DFT results

1. cluster of 5 Pd atoms on a single layer of 1T-HfS$_{2}$, most stable flat-lying geometry: r²SCAN+rVV10 minimum Pd–Pd distance within the cluster 2.69 angstrom, shortest bond length to surface S 2.31 angstrom, net atomic charge summed over the cluster, Bader method -0.01 e, Σm_Hirshfeld over the cluster atoms (spin only) 0.0 μ_B, binding energy of the cluster to the surface, relative to the free cluster in the same frozen geometry (positive if bound) 11.11 eV